r2SCAN meta-GGA predicts that a Ga atom (with a share of the trapped electrons; neighbours O at 1.92, 1.94 and 2.01 Å; nearest metal Zn at 2.49 Å; 1.58 Å from the defect) at an O vacancy (charge 0; the missing O was bonded to 2 In, 1 Ga and 1 Zn; nearest metals Zn at 1.5 Å, Ga at 1.6 Å, In at 2.7 Å, In at 2.7 Å and Zn at 3.2 Å) in a-In–Ga–Zn–O with cation ratio In:Ga:Zn = 2:1:2 (remark: such values missed their lab check; a learned potential made the glass) has a ⁷¹Ga QCC (C_Q) of -14.8 MHz and a quadrupolar asymmetry of 0.60. HSE06 on r2SCAN geometries predicts that a Ga atom (neighbours O at 1.81, 1.85, 1.87 and 1.88 Å; nearest metal Ga at 2.79 Å; 3.96 Å from the defect) at an O vacancy (charge +2; the missing O was bonded to 1 In and 2 Ga; nearest metals In at 2.2 Å, Ga at 2.4 Å, Ga at 2.8 Å, Ga at 2.9 Å and Zn at 3.0 Å) in a-In–Ga–Zn–O with cation ratio In:Ga:Zn = 1:3:2 (remark: such values missed their lab check; a learned potential made the glass) has a ⁷¹Ga QCC (C_Q) of -23.7 MHz and a quadrupolar asymmetry of 0.26. LAK on r2SCAN geometries predicts that a Ga atom (bonded to 4 O; 3.59 Å from the defect) at an O vacancy holding two H (charge 0; as two H on metals; the missing O was bonded to 3 Ga; nearest metals Ga at 1.7 Å, Ga at 1.9 Å, Ga at 2.1 Å, Zn at 2.9 Å and Ga at 3.0 Å) in amorphous gallium zinc oxide with an atomic Ga:Zn ratio of 5:1 (remark: such values missed their lab check; a learned potential made the glass) has a ⁷¹Ga QCC (C_Q) of 23.2 MHz. HSE06 on r2SCAN geometries predicts that a Ga atom (bonded to 4 O; 3.76 Å from the defect) at an O vacancy holding one H (charge +1; as H on metal; the missing O was bonded to 1 In and 2 Ga; nearest metals Ga at 1.7 Å, Ga at 1.8 Å, In at 2.6 Å, Ga at 3.3 Å and In at 3.7 Å) in amorphous indium gallium oxide with an atomic In:Ga ratio of 1:5 (remark: such values missed their lab check; a learned potential made the glass) has a ⁷¹Ga QCC (C_Q) of 16.5 MHz. r2SCAN meta-GGA gives a Ga atom (with a share of the trapped electrons; neighbours O at 1.96, 1.97 and 1.97 Å; nearest metal Zn at 2.41 Å; 2.56 Å from the defect) at interstitial H (charge -1; as a hydroxyl; nearest metals Zn at 2.4 Å, Ga at 2.5 Å, Ga at 2.6 Å, Zn at 2.7 Å and Ga at 3.0 Å) in amorphous gallium zinc oxide with an atomic Ga:Zn ratio of 1:1 (remark: such values missed their lab check; a learned potential made the glass; metals trap two of the electrons; includes a lasting rearrangement of the glass) a ⁷¹Ga QCC (C_Q) of 35.7 MHz and a quadrupolar asymmetry of 0.54. LAK on r2SCAN geometries gives a Ga atom (bonded to 4 O; 3.90 Å from the defect) at an O vacancy (charge 0; the missing O was bonded to 1 In and 3 Zn; nearest metals In at 1.8 Å, Zn at 1.9 Å, Zn at 2.1 Å, Zn at 2.7 Å and Zn at 3.7 Å) in amorphous In-Ga-Zn oxide (In:Ga:Zn = 5:1:6) (remark: such values missed their lab check; a learned potential made the glass; the sign means little, as η is near 1) a ⁷¹Ga QCC (C_Q) of -17.7 MHz. HSE06 on r2SCAN geometries predicts that a Ga atom (bonded to 4 O at 1.80 to 1.89 Å) in a-In–Ga–Zn–O with cation ratio In:Ga:Zn = 1:3:6 (pristine, quenched model 7) (remark: such values missed their lab check; a learned potential made the glass) has a ⁷¹Ga QCC (C_Q) of 19.2 MHz. r2SCAN meta-GGA predicts that a Ga atom (bonded to 4 O at 1.80 to 1.90 Å) (the higher in coupling of 2 such) in amorphous Ga-Zn oxide (Ga:Zn = 2:1) (defect-free, quenched sample 6) (remark: such values missed their lab check; a learned potential made the glass) has a ⁷¹Ga QCC (C_Q) of 24.1 MHz and a quadrupolar asymmetry of 0.88.